{"formula": "ordered Cs0.5Li0.5Cl", "sg": "P4/nmm", "xc": "hybrid DFT (HSE06)", "theoretical minimum direct band gap [eV]": 6.62, "ρ [g/cm³]": 3.02, "formation energy with respect to competing phases [meV per atom]": 14}
{"formula": "HfSnCl6", "sg": "P312", "xc": "r²SCAN+rVV10", "ρ [g/cm³]": 3.57, "formation energy with respect to competing phases [meV per atom]": 12, "E_coh [eV/atom]": 4.05}